With r2SCAN+rVV10, we obtain for a free-standing (0001) film of 6 cation layers cut from wurtzite (P63mc) GaN (2×2 cell, with 2 × (F⁻ added on the positive face and H⁺ added on the negative face) per 35 Å² cell) (remark: not checked against measurements) a mean bond length of N bound to 3 cations (at the polarization's negative face) of 1.86 Å, a mean Bader charge of N bound to 3 cations (at the polarization's negative face) of -1.56 e, a mean bond length of NH bound to 3 cations (at the polarization's negative face) of 1.95 Å and a mean Bader charge of NH bound to 3 cations (at the polarization's negative face) of -1.08 e.